DFT results

the reaction AlH(CH3)2Cl* + RuCl3* → Ru(CH3)Cl3* + AlH(CH3)Cl* on Al/Ru-terminated RuAl(110) by r²SCAN+rVV10//rev-vdW-DF2 (remark: the same calculation in rev-vdW-DF2 missed its lab check; only an estimate, as no saddle converged; the slab's lower magnetic state isn't used) → activation barrier with respect to the separately adsorbed reactants 0.27 eV